diffusion of the interstitial C along the coincidence interface of Si-terminated CoSi2(111) with bcc Ta(110), matched at 5:8 surface cells, rotated by 24.7°, Ta strained by 0.5% and -1.5% | DFT-PBEsol (remark: the same calculation in r2SCAN missed its lab check; an idealized interface; the defect probably lies lower away from the interface; the defect's lowest form includes an antisite, and might come apart; some host atoms leave their sites in the lowest form) | migration barrier in the easiest direction minus the bulk's: -0.20 eV | migration barrier in the easiest direction minus the bulk's, plus the segregation energy: -3.07 eV